First-principles data

r2SCAN meta-GGA run on Zn2Al3 (C2/m) finished: minimum Zn–Zn interatomic distance = 2.60 Å, Zn–Al nearest-neighbor distance = 2.63 Å, minimum Al–Al interatomic distance = 2.70 Å
r2SCAN meta-GGA run on Sc3Zr (Pmm2) finished: Sc–Zr nearest-neighbor distance = 3.20 Å, minimum Sc–Sc interatomic distance = 3.22 Å